Simulation summary

trigonal Na6OTe2 (No. 164) by HSE12s -> calculated min. direct gap 2.459 eV
Ti8CN3 (P-4m2), B substituting for N (site 1 of 2), 1 in 6 by LAK (remark: doubtful: it includes the strain energy of another functional's geometry) -> ΔE_sub 3.4 eV